Formula & System & Method & Remark & Minimum Al–N bond length [Å] & d$_{max}$(Al–N) [Å] & Distance from surface Al to the bonded P atom of the adsorbate [Å] \\
\hline
AlN(0001) surface with three F atoms per four surface Al atoms & surface Al atom (bonded to 3 N, and to P of the adsorbate; 1.7 Å below the adsorbate-free surface's top heavy atom) beside intact adsorbed PH3, θ = 1.00 nm⁻² & r2SCAN+rVV10 & the slab has an unscreened polarization field; a bond of the surface opens & 1.89 & 1.91 & 2.45 \\